Simulation summary

Calculations on a vacuum-separated HfO₂ (011) slab containing 5 cation planes and constructed from the non-centrosymmetric orthorhombic structure (space group Pca2_1) (polar axis along c, clean surfaces) with HSE06 on r2SCAN+rVV10 geometries (remark: not checked against measurements; the k-mesh can miss a band edge) yield an electron affinity (EA) based on the bulk conduction band edge, on the face with positive polarisation charge of 0.09 eV and a depth of the bulk conduction band minimum below the vacuum level of the negative polar face of 1.74 eV.
With one-shot HSE06 on r2SCAN+rVV10 orbitals and geometries, we obtain for a free-standing (010) film of 6 cation layers cut from polar orthorhombic (Pca21) ZrO2 (polar axis c, with 1 × (O replaced by 2 Cl) on each face per 27 Å² cell) (remark: not checked against measurements; the k-mesh can miss a band edge) an average bulk-based EA of the two surfaces of 4.05 eV.
With r2SCAN+rVV10, we obtain for a free-standing (111) slab of monoclinic (P21/c) Hf₀.₅Zr₀.₅O₂ with 5 cation layers (hafnium and zirconium occupying alternate planes, 3 NH₃ added to each face of the 49 Å² cell) (remark: not checked against measurements; sensitive to the arrangement of H; the k-mesh can miss a band edge) an electron affinity χ referenced to the bulk CBM on the side with the higher vacuum level of 0.82 eV and an electron affinity measured from the bulk EC to the lower of the two surface vacuum levels of 0.23 eV.